DFT results

tetragonal FeMn2PtNi4 [P4mm, #99] by MACE-MPA-0 (machine-learned potential) → K_0 151 GPa
monoclinic Cd4HgS5 [Cm, #8] by Stillinger-Weber (force field) → K_0 62 GPa
rhombohedral Cd4Be3SeTe6 [R3m, #160] by PET-MAD-S 1.6 (machine-learned potential) → K_0 45 GPa
monoclinic Cu2In2S3Se [C2, #5] by PET-OMat-S (machine-learned potential) → K_0 61 GPa
orthorhombic LiGeNO [Pca21, #29] by MACE-MPA-0 (machine-learned potential) → K_0 83 GPa
tetragonal Na4LiBr5 [I4/mmm, #139] by PBE → K_0 20 GPa
anatase HfO2 by PBEsol → K_0 194 GPa [lab value: HfO2 (PbCl2 type, Pnma): bulk modulus = 340 GPa]
tetragonal Ru2CoNiSi8 [P4mm, #99] by PET-OMat-S (machine-learned potential) → K_0 155 GPa